[r2SCAN] cubic GdMgAg2 (Fm-3m): spectral reflectance R(λ) at 450 nm = 41 %, spectral reflectance R(λ) at 550 nm = 54 %, spectral reflectance R(λ) at 633 nm = 62 %, spectral reflectance R(λ) at 650 nm = 63 %
[r2SCAN] WMoCr2 (Fm-3m): absorptive part of the interband relative permittivity at 3 eV = 27, absorptive part of the interband relative permittivity at 5 eV = 18
[r2SCAN] CuZrTiS4 (Imma): enthalpy of formation = -1.45 eV atom⁻¹
[r2SCAN] tetragonal HfCrGe (I4/mmm): interband ε_2 averaged over 800–2500 nm = 28
[r²SCAN+rVV10] tetragonal La5Sn2N2 (P4/mmm): ⟨q_Bader⟩(La) = 1.49 e, ⟨q_Bader⟩(Sn) = -1.94 e, ⟨q_Bader⟩(N) = -1.79 e
[r2SCAN] tetragonal Pd5CuAs (P4/mmm): enthalpy of formation = -0.24 eV atom⁻¹
[r²SCAN+rVV10] tetragonal SrCaCuO2Br2 (I4mm): DOS effective mass m_d* of the conduction band = 2.4 m_e, conduction-band effective DOS at 300 K = 9.5e+19 cm^-3, CB1–CB2 separation within the CBM spin channel = 3.48 eV, hole effective mass = 0.59 m_e, effective hole mass for density of states calculations = 2.4 m_e, N_v at 300 K = 9.1e+19 cm^-3
[r2SCAN] monoclinic Ba2Mg2As2O (C2/m): Ba 5p PDOS per atom integrated over occupied states = 6.0, occupied Ba 5p band center relative to the valence band maximum = -13.04 eV, As 4s PDOS per atom integrated over occupied states = 1.8, occupied As 4s band center relative to the valence band maximum = -9.38 eV, As 4p PDOS per atom integrated over occupied states = 4.9, occupied As 4p band center relative to the valence band maximum = -1.25 eV
[r2SCAN] Sr8InSn2 (C2/m): density of states at the Fermi level with spin-orbit coupling = 0.36 per eV per atom
[r²SCAN+U] Ba2SrCu3O6 (P4/mmm): largest sphere-integrated spin magnetisation = 0.48 Bohr magnetons
[r2SCAN] orthorhombic LaMgZn (Pmma): ⟨q_Bader⟩(La) = 0.98 e, ⟨q_Bader⟩(Zn) = -1.09 e
[r2SCAN] tetragonal UFeGeN (P4/nmm): absorption cross section per unit volume of a small sphere in water from 400 to 700 nm = 14 μm²/μm³, absorption cross section per unit volume of a small sphere in water from 700 to 1350 nm = 6.3 μm²/μm³
[r2SCAN] tetragonal Pd7SnSb2 (I4/mmm), recoil-free γ-ray resonance absorption by tin-119: Sn isomer shift relative to CaSnO3 or SnO2 = 1.60 mm/s, ΔE_Q(Sn) = 0.18 mm/s, principal EFG component V_zz at the Sn site = -2.21 ×10²¹ V/m², η_Q(Sn) = 0.00
[r2SCAN] orthorhombic ZrVCo (Imma): θ_CW = -20 K
[r²SCAN+U shifted to the HSE06 gap] trigonal InAlW2O8 (P-3m1): direct absorption edge (α = 1 μm⁻¹) = 4.92 eV, calculated onset–gap separation (E_onset − E_gap) = 0.06 eV, direct absorption edge (α = 10 μm⁻¹) = 4.99 eV, α_dir(589 nm) = 0.00 per μm, η_max of an ideal 0.5 μm thick solar cell (direct transitions only) = 0.0 %
[r²SCAN+rVV10] C9H20O4S2 (P-1): m_h* along a = 2.4 m_e, effective mass of holes at 8° to the ac-plane normal = 12 m_e, effective mass of holes at 10° to the c-axis = 21 m_e
[r2SCAN] NbFeIrPt (I-4m2): V/N = 14.8 A^3/atom
[r²SCAN+rVV10] rhombohedral Cs3LiTh3Te8 (R-3m): principal EFG component V_zz at the Cs site = -8.10 ×10²¹ V/m², η_Q(Cs) = 0.77, Cs quadrupolar coupling magnitude = 0.671 MHz, maximum cesium nuclear quadrupole resonance (NQR) frequency = 0.135 MHz, principal EFG component V_zz at the Li site = 0.01 ×10²¹ V/m², η_Q(Li) = 0.00
[r²SCAN+rVV10] monoclinic Rb2Li2PaS4 (C2/m): Rb 4p PDOS per atom integrated over occupied states = 6.0, occupied Rb 4p band center relative to the valence band maximum = -12.16 eV, Pa 6d PDOS per atom integrated over occupied states = 2.4, Pa 5f PDOS per atom integrated over occupied states = 1.8, occupied Pa 5f band center relative to the valence band maximum = -1.23 eV, S 3p PDOS per atom integrated over occupied states = 4.9
[r2SCAN] cubic Nb6RuPd (Pm-3): ħω_p = 3.61 eV, root-mean-square Fermi velocity = 3.55 ×10⁵ m/s, ρ_0λ product = 15.2 ×10⁻¹⁶ Ω m²
[r2SCAN] hexagonal Sr2Rh12As7 (P-6): ⟨q_Bader⟩(Sr) = 1.37 e, ⟨q_Bader⟩(Rh) = -0.21 e, ⟨q_Bader⟩(As) = -0.04 e
[r2SCAN] monoclinic Pu2F5 (C2/c): elastic tensor component C46 = 11.8 GPa
[r2SCAN] cubic BaSr12Ag6 (Im-3): nearest-neighbour spacing d(Ag–Ag) = 2.77 Å, d_NN(Sr–Ag) = 3.19 Å, d_NN(Ba–Sr) = 4.23 Å
[r2SCAN] MgRhPt2 (Cmmm): electronic DOS at the Fermi energy = 0.74 per eV per atom